## ordered AlP0.75As0.25 (space group No. 121), +0.5% biaxial strain in the (001) plane
rSCAN results
computed smallest direct gap: 1.812 eV

## fluorite-type CoSi2 (space group Fm-3m)
DFT (PBEsol) results
density of states within about 0.2 eV of the Fermi level: 0.343 states/eV per atom
mean Fermi velocity: 7.486 10⁵ m/s